crystal, symmetry, system, functional, "band gap of the bands used, in HSE06 with spin-orbit coupling [eV]"
monoclinic NbSe2I2, No. 12, "temperature: 600, bands: hse06, carriers: electrons, doping: 19", r²SCAN's bands fitted to HSE06's (with spin-orbit coupling), 1.77
tetragonal In2SeS2, No. 109, -, r²SCAN's bands fitted to HSE06's (with spin-orbit coupling), 2.64
cubic TaCu3Po4, No. 215, "temperature: 600, bands: hse06, carriers: electrons, doping: 19", r²SCAN's bands fitted to HSE06's (with spin-orbit coupling), 1.08
tetragonal Ag2CdGeTe4, No. 82, "temperature: 900, bands: hse06, carriers: holes, doping: 19", r²SCAN's bands fitted to HSE06's (with spin-orbit coupling), 0.58